DFT results

compound & symmetry & functional & direct absorption edge (α = 1 μm⁻¹) [eV] & calculated optical absorption onset relative to E$_g$ [eV] & direct absorption edge (α = 10 μm⁻¹) [eV] & optical absorption coefficient for vertical transitions at a wavelength of 589 nm [per μm] & η$_{max}$ of an ideal 0.5 μm thick solar cell (direct transitions only) [%] \\
\hline
ZrNbP$_3$O$_{12}$ & R3c & r2SCAN shifted to the HSE06 gap & 4.69 & 0.04 & 4.96 & 0.00 & 0.0 \\
cesium lithium yttrium bromide & R$\bar{3}$m & r2SCAN+rVV10 shifted to the HSE06 gap & 5.50 & 0.21 & 5.64 & 0.00 & 0.0 \\
CaO2 & Immm & r2SCAN shifted to the HSE06 gap & 4.73 & 0.60 & 8.28 & 0.00 & 0.0 \\
P4O3S6 & P21/m & r2SCAN+rVV10 shifted to the HSE06 gap & 4.31 & 0.18 & 4.50 & 0.00 & 0.0 \\
NpIn$_2$Ca$_3$N$_6$ & C2/m & r2SCAN shifted to the HSE06 gap & 2.80 & 0.07 & 2.87 & 0.00 & 6.9 \\
PaRb$_3$F$_8$ & I4/mmm & r2SCAN shifted to the HSE06 gap & 6.88 & 0.10 & 7.00 & 0.00 & 0.0 \\
AcKO$_2$ & R$\bar{3}$m & r2SCAN shifted to the HSE06 gap & 5.14 & 0.60 & 5.51 & 0.00 & 0.0 \\
VHgLiO$_4$ & P$\bar{4}$2$_1$m & r2SCAN+rVV10 shifted to the HSE06 gap & 4.17 & 0.27 & 4.52 & 0.00 & 0.0 \\
Zn2(TeO3)Cl2 & Pccn & r2SCAN+rVV10 shifted to the HSE06 gap & 5.11 & 0.06 & 5.32 & 0.00 & 0.0 \\
LiVO2(IO3)2 & P21/c & r2SCAN shifted to the HSE06 gap & 4.28 & 0.10 & 4.46 & 0.00 & 0.0 \\
Pa$_2$K$_2$O$_5$F$_2$ & I4/mmm & r2SCAN shifted to the HSE06 gap with spin–orbit coupling & 4.85 & 0.75 & 5.58 & 0.00 & 0.0 \\
CuRa$_2$O$_2$Br & R$\bar{3}$m & r2SCAN+rVV10 shifted to the HSE06 gap & 3.87 & 0.36 & 4.65 & 0.00 & 0.2 \\
PdBaCl$_4$ & Pbcn & r2SCAN+rVV10 shifted to the HSE06 gap & 3.40 & 0.48 & 3.97 & 0.00 & 2.2 \\
ReAgO$_2$F$_4$ & P$\bar{4}$2$_1$m & r2SCAN+rVV10 shifted to the HSE06 gap & 3.77 & 0.37 & 4.26 & 0.00 & 0.8 \\
CsPbInF6 & Imma & r2SCAN shifted to the HSE06 gap & 5.84 & 0.77 & 6.13 & 0.00 & 0.0 \\
MgBa$_3$Si$_2$O$_8$ & P$\bar{3}$ & r2SCAN shifted to the HSE06 gap & 6.82 & 0.21 & 7.28 & 0.00 & 0.0 \\
PuZnAcO$_6$ & P312 & r2SCAN shifted to the HSE06 gap & 2.90 & 0.11 & 3.05 & 0.00 & 5.6 \\
Sr(PF6)F & P-1 & r2SCAN shifted to the HSE06 gap & 9.52 & 0.36 & 11.31 & 0.00 & 0.0 \\
YBaNaCl$_6$ & P$\bar{3}$1c & r2SCAN+rVV10 shifted to the HSE06 gap & 6.77 & 0.08 & 6.87 & 0.00 & 0.0 \\
TcLi$_4$O$_4$ & P$\bar{1}$ & r2SCAN shifted to the HSE06 gap & 3.22 & 0.02 & 3.51 & 0.00 & 2.6 \\
PtRb$_2$H$_4$ & P4$_2$/mnm & r2SCAN shifted to the HSE06 gap & 4.47 & 0.02 & 4.56 & 0.00 & 0.0 \\
C$_{14}$H$_{17}$NO$_2$ & P2$_1$ & r2SCAN+rVV10 shifted to the HSE06 gap & 5.35 & 0.00 & 5.51 & 0.00 & 0.0 \\
NiFr$_2$Cl$_4$ & I4/mmm & r2SCAN+U+rVV10 shifted to the HSE06 gap & 4.24 & 0.18 & 4.31 & 0.00 & 0.0 \\
Y$_5$Lu$_{11}$O$_{24}$ & P1 & r2SCAN shifted to the HSE06 gap & 5.47 & 0.05 & 6.51 & 0.00 & 0.0 \\